Mo3 Re1 S4 Se4 (No. 156) (at a pressure of 1 GPa) was studied in PBE+D3(BJ), where its net magnetic moment μ equals 0.00 μ_B/atom.
Co2 Si2 Zr1 (No. 139) (-2.25% uniaxial strain parallel to [110]) was studied in SevenNet-0 (machine-learned potential), where its mean atomic volume equals 13.5 A^3/atom.
Hg2 S2 Se1 Zn1 (No. 156) (-1% uniaxial strain parallel to [1-100]) was studied in PET-OMat-S (machine-learned potential) (remark: without LO-TO splitting), where its highest optical phonon frequency at Γ equals 272 cm^-1.
Within DFT-PBEsol, Cd2InAl3O8 (Cm) is found to have a calculated Eg (direct) of 1.252 eV.